## CrSi2-type HfSn2, 119Sn Mössbauer effect
DFT (r2SCAN) results
Sn Mössbauer isomer shift with respect to CaSnO3 or SnO2: 1.99 mm/s
quadrupole splitting ΔE_Q of Sn: 1.10 mm/s
tin electric field gradient (V_zz): -12.4 ×10²¹ V/m²
Sn quadrupolar asymmetry parameter η_Q: 0.64

## HfO4Sn (I4_1md, No. 109), 119Sn Mössbauer effect
DFT (r2SCAN) results
Sn Mössbauer isomer shift with respect to CaSnO3 or SnO2: 0.04 mm/s
quadrupole splitting ΔE_Q of Sn: -0.33 mm/s
tin electric field gradient (V_zz): 3.81 ×10²¹ V/m²
Sn quadrupolar asymmetry parameter η_Q: 0.60

## Ag3SnTe6Y2 (C2/m, No. 12), 119Sn Mössbauer effect
r2SCAN+rVV10 results
Sn Mössbauer isomer shift with respect to CaSnO3 or SnO2: 2.93 mm/s
quadrupole splitting ΔE_Q of Sn: -0.41 mm/s
tin electric field gradient (V_zz): 4.92 ×10²¹ V/m²
Sn quadrupolar asymmetry parameter η_Q: 0.23

## CuGaLaNiSn (P4/nmm, No. 129), 119Sn Mössbauer effect
DFT (r2SCAN) results
Sn Mössbauer isomer shift with respect to CaSnO3 or SnO2: 1.71 mm/s
quadrupole splitting ΔE_Q of Sn: 1.19 mm/s
tin electric field gradient (V_zz): -14.3 ×10²¹ V/m²
Sn quadrupolar asymmetry parameter η_Q: 0.00